First-principles data

1. K2HfCl2I4 (C2/m): HSE (remark: without LO-TO splitting) highest zone-center phonon 292 cm⁻¹
2. HfMnCoGe (F4̄3m): r²SCAN volume 13 Å³ per atom
3. Na2SrSbF (P4/mmm): PET-MAD-S 1.6 (machine-learned potential) shear modulus (Hill average) 34.41 GPa, Young's modulus (Hill average) 80.22 GPa, elastic constant C11 99.00 GPa, elastic constant C12 12.59 GPa, elastic constant C13 13.66 GPa, elastic constant C33 82.89 GPa
4. FrLuS2 (P63/mmc): GGA-PBEsol elastic constant C13 26.36 GPa, elastic constant C33 100.9 GPa, elastic constant C44 26.59 GPa, Poisson's ratio (Hill average) 0.248, longitudinal speed of sound in a polycrystal 3.504 km/s, transverse speed of sound in a polycrystal 2.028 km/s
5. MgCdO₂ (R3m), under 2 GPa: r²SCAN change in volume -1.750 %
6. chalcopyrite CuGaS₂, ε_[110] = -1%, uniaxial: HISS+SOC lowest optical phonon at the zone centre (negative if imaginary) 85.01 cm⁻¹
7. LiCa₂La₃Co₃Cu₃ (C2): r²SCAN volume 22 Å³ per atom
8. CsPb₂F₅ (I4/mmm): r2SCAN+rVV10+SOC theoretical band gap 3.6 eV